Computed values

Task: estimate the rev-vdW-DF2 result for the reaction O2* → 2 O* on Ru(10-15) precovered with 0.6 cymene per nm² (1.69 nm² cell, cymene: p-cymene) (remark: this method missed its lab check on clean surfaces' barriers; the search may have missed a lower arrangement of the layer).
Answer: E_a of the reverse step, with the products adsorbed apart as the reference 3.66 eV